Computed values

compound  symmetry  functional  ΔE_mix vs. Pm In3Ga4AlAs8 and Pm Sc3Ga4AlAs8 [meV atom⁻¹]
ScIn2Ga4AlAs8  Pm, #6  PBEsol  2.889